Simulation summary

r2SCAN meta-GGA predicts that ThCr2Si2-type LaCo2P2 (remark: metallic, and in good metals electrons carry most of the heat) has a bulk over shear modulus of 1.93, a longitudinal sound speed of 5.59 km/s, a transverse sound speed of 3.10 km/s, a mean sound speed of 3.45 km/s, a Debye temperature of 408 K and a minimum lattice thermal conductivity of 1.0 W/(m K).

r2SCAN meta-GGA gives La2Au3Al4Sn (P-4m2) (remark: metallic, and in good metals electrons carry most of the heat) a bulk over shear modulus of 2.29, a longitudinal sound speed of 4.22 km/s, a transverse sound speed of 2.22 km/s, a mean sound speed of 2.48 km/s, a Debye temperature of 266 K and a minimum lattice thermal conductivity of 0.63 W/(m K).

r²SCAN+U predicts that trigonal Cu2FeAlO4 (No. 164) has a bulk over shear modulus of 2.57, a longitudinal sound speed of 7.01 km/s, a transverse sound speed of 3.55 km/s, a mean sound speed of 3.98 km/s, a Debye temperature of 538 K and a minimum lattice thermal conductivity of 1.6 W/(m K).

r²SCAN+rVV10 gives orthorhombic RbAuSe (No. 63) a bulk over shear modulus of 2.36, a longitudinal sound speed of 2.14 km/s, a transverse sound speed of 1.11 km/s, a mean sound speed of 1.24 km/s, a Debye temperature of 118 K and a minimum lattice thermal conductivity of 0.24 W/(m K).

r2SCAN meta-GGA gives La4MnOSe6 (P63mc) a bulk over shear modulus of 2.32, a longitudinal sound speed of 4.15 km/s, a transverse sound speed of 2.17 km/s, a mean sound speed of 2.43 km/s, a Debye temperature of 248 K and a minimum lattice thermal conductivity of 0.56 W/(m K).

r²SCAN+rVV10 predicts that orthorhombic Ba3SnO (No. 74) has a bulk over shear modulus of 1.58, a longitudinal sound speed of 3.72 km/s, a transverse sound speed of 2.18 km/s, a mean sound speed of 2.42 km/s, a Debye temperature of 226 K and a minimum lattice thermal conductivity of 0.44 W/(m K).

r2SCAN meta-GGA predicts that Ti2MoRh (P4/mmm) (remark: metallic, and in good metals electrons carry most of the heat) has a bulk over shear modulus of 3.49, a longitudinal sound speed of 5.78 km/s, a transverse sound speed of 2.63 km/s, a mean sound speed of 2.97 km/s, a Debye temperature of 357 K and a minimum lattice thermal conductivity of 1.0 W/(m K).

r2SCAN meta-GGA predicts that orthorhombic MgRhGe (No. 62) (remark: metallic, and in good metals electrons carry most of the heat) has a bulk over shear modulus of 2.79, a longitudinal sound speed of 5.20 km/s, a transverse sound speed of 2.56 km/s, a mean sound speed of 2.87 km/s, a Debye temperature of 338 K and a minimum lattice thermal conductivity of 0.90 W/(m K).

Experiment gives Sb2Se3 (Pnma) a Debye temperature of 240 K (80 K). r²SCAN+rVV10 gives monoclinic Sb2Se3 (No. 14) a bulk over shear modulus of 1.41, a longitudinal sound speed of 2.62 km/s, a transverse sound speed of 1.58 km/s, a mean sound speed of 1.75 km/s, a Debye temperature of 170 K and a minimum lattice thermal conductivity of 0.34 W/(m K).

r2SCAN meta-GGA gives V3CoRh2 (Cmmm) (remark: metallic, and in good metals electrons carry most of the heat) a bulk over shear modulus of 2.44, a longitudinal sound speed of 6.06 km/s, a transverse sound speed of 3.12 km/s, a mean sound speed of 3.49 km/s, a Debye temperature of 443 K and a minimum lattice thermal conductivity of 1.2 W/(m K).

r2SCAN meta-GGA predicts that orthorhombic Sc3MnGa2 (No. 65) (remark: metallic, and in good metals electrons carry most of the heat) has a bulk over shear modulus of 1.95, a longitudinal sound speed of 5.24 km/s, a transverse sound speed of 2.89 km/s, a mean sound speed of 3.22 km/s, a Debye temperature of 360 K and a minimum lattice thermal conductivity of 0.86 W/(m K).

r2SCAN meta-GGA predicts that monoclinic Na2Lu2B2TeO10 (No. 14) has a bulk over shear modulus of 2.20, a longitudinal sound speed of 5.58 km/s, a transverse sound speed of 2.97 km/s, a mean sound speed of 3.32 km/s, a Debye temperature of 436 K and a minimum lattice thermal conductivity of 1.2 W/(m K).

r²SCAN+rVV10 gives tetragonal CaTe2 (No. 140) a bulk over shear modulus of 1.66, a longitudinal sound speed of 3.74 km/s, a transverse sound speed of 2.16 km/s, a mean sound speed of 2.40 km/s, a Debye temperature of 228 K and a minimum lattice thermal conductivity of 0.46 W/(m K).

r²SCAN+rVV10 gives monoclinic K2NdP2S7 (No. 14) a bulk over shear modulus of 2.18, a longitudinal sound speed of 3.81 km/s, a transverse sound speed of 2.03 km/s, a mean sound speed of 2.27 km/s, a Debye temperature of 231 K and a minimum lattice thermal conductivity of 0.51 W/(m K).

r2SCAN meta-GGA gives rhombohedral BaTa2O3(PO4)2 (No. 166) a bulk over shear modulus of 1.59, a longitudinal sound speed of 5.57 km/s, a transverse sound speed of 3.26 km/s, a mean sound speed of 3.61 km/s, a Debye temperature of 439 K and a minimum lattice thermal conductivity of 1.1 W/(m K).

r2SCAN meta-GGA gives rhombohedral La5NS4 (No. 166) (remark: metallic, and in good metals electrons carry most of the heat) a bulk over shear modulus of 2.03, a longitudinal sound speed of 5.10 km/s, a transverse sound speed of 2.78 km/s, a mean sound speed of 3.10 km/s, a Debye temperature of 320 K and a minimum lattice thermal conductivity of 0.71 W/(m K).